Computed values

r2SCAN meta-GGA predicts that IrPt4 [No. 87] has a mean atomic volume of 15 A^3/atom.